Calculated properties

monoclinic HfNbSi8Ti2Zr4 (Pm) by PW91 (remark: doubtful: it includes the strain energy of another functional's geometry) => energy of mixing from HfZr2TiSi4 and NbZr2TiSi4 in the Pm structure -4.151 meV/atom